Simulation summary

NbMoPd2Si2 [Pmn21, orthorhombic], (1 0 0)-oriented surface, 3.7 Å film by GGA-PBE => electronic density of states near the Fermi level (within about 0.2 eV) 0.711 states/eV per atom
Co2PBr [P-6m2] by PET-OMat-S (machine-learned potential) => formation energy per atom -0.20 eV/atom
niobium nitride, film with its surfaces parallel to the (11-20) planes, about 7 Å thick, with Ta for the outermost Nb by GGA-PBEsol => WF 4.54 eV
Cs2Ni3P2I2 [Fmm2, orthorhombic] by GGA-PBE (remark: doubtful: it includes the strain energy of another functional's geometry) => formation energy per atom -0.47 eV/atom
manganese selenide [R-3m, rhombohedral], iron at the manganese position (FeMn), 1 in 14 by r²SCAN (remark: doubtful: it includes the strain energy of another functional's geometry) => substitutional energy 1.70 eV
WSiC2 [R3m, rhombohedral], neutral silicon antisite on the carbon site (SiC) (4-fold site), 28-atom cell by SCAN => electronic density of states near the Fermi level (within about 0.4 eV) 0.408 states/eV per atom
rock-salt tin arsenide [Fm-3m, cubic], (1 1 0)-oriented surface, 8.1 Å film by GGA-PBEsol => WF 4.83 eV
WMoTe4 [P21/m, monoclinic], neutral vacancy on the tellurium sublattice (VTe) (site 4 of 4), 24-atom cell, from the pure elements by PET-OMAD-S (machine-learned potential) (remark: doubtful: it includes the strain energy of another functional's geometry) => E_f 2.02 eV
AlB2-type NbB2 [P6/mmm], Hf substituting for Nb, under +1.2% of biaxial strain in the (0001) plane, 1 in 8 by LDA => electronic density of states near the Fermi level (within about 0.4 eV) 0.311 states/eV per atom
Y4O4BrCl3 [I4mm, tetragonal] by SevenNet-0 (machine-learned potential) => volume per atom 20.3 Å3/atom
SrCu2Sb2 [P4/nmm, tetragonal], neutral strontium interstitial (Sr_i), 30-atom cell by GGA-PBE => electronic density of states near the Fermi level (within about 0.4 eV) 0.270 states/eV per atom
Si4CGe3 [Amm2, orthorhombic], antimony at the germanium position (SbGe) (site 2 of 2), 1 in 12 by optB88-vdW (remark: doubtful: it includes the strain energy of another functional's geometry) => substitutional energy 0.83 eV
SnGe3Si2N8 [Imm2, orthorhombic], boron at the silicon position (BSi), 1 in 4 by GGA-PBEsol => cell length a 5.834 Å, cell length b 5.856 Å, cell parameter along the c axis 8.198 Å, mean distance between the dopant and its 6 nearest neighbours 2.040 Å, change in average atomic volume 0.780 %
Fe2Co2Ni [C2/m, monoclinic] by vdW-DF-C09 => magnetic moment 1.81 Bohr magnetons per atom
tungsten trisulfide [P4/ncc, tetragonal], free-standing 2D crystal, 1 layer by rev-vdW-DF2 => electron affinity (EA) 4.86 eV
PtSeTe [P3m1, trigonal], neutral platinum antisite on the tellurium site (PtTe), 27-atom cell, from the pure elements by optB88-vdW (remark: doubtful: it includes the strain energy of another functional's geometry) => E_f 0.60 eV
Pb2Sn2I7Br, free-standing 2D crystal by GGA-PBE => ΔE_mix vs. isostructural 2D PbSnBr4 and 2D PbSnI4 1.313 meV/atom
B2NP [Cm, monoclinic], neutral vacancy on the boron sublattice (VB) (site 6 of 6), 24-atom cell, from the pure elements by r²SCAN (remark: doubtful: it includes the strain energy of another functional's geometry) => E_f 2.80 eV
In2CO [P3m1, trigonal], (11-20)-oriented surface, 5.6 Å film by GGA-PBE => electronic density of states near the Fermi level (within about 0.2 eV) 0.349 states/eV per atom
Cd2ZnS2Se [P3m1, trigonal], (11-20)-oriented surface, 6.2 Å film by HSE06@PBE => calculated minimum direct band gap 2.661 eV
copper nitride [Pm-3m, cubic], neutral vacancy on the nitrogen sublattice (VN), 32-atom cell by r²SCAN => mean radial displacement of the defect's first coordination shell (positive outward) -0.114 Å, maximum host-atom displacement 0.114 Å
RbMnTe2 [I-4m2, tetragonal], (1 0 0)-oriented surface, 4.3 Å film by GGA-PBEsol => electronic density of states near the Fermi level (within about 0.2 eV) 0.316 states/eV per atom, spin polarization near E_F 93.76 %, largest local magnetic moment (spin contribution) 3.652 Bohr magnetons
LiCuInGaO4 [P3m1, trigonal] by revPBE+D3(BJ)+U => harmonic average of the effective mass of holes over crystal directions 3.211 m_e
AlN [F-43m] by HSE06@PBE => calculated energy band gap 4.61 eV [experimental value: band gap = 5.34 eV (zincblende)]